When LaYAs4 [Cc] is calculated with r2SCAN+rVV10, the heat of formation is -1.18 eV per atom.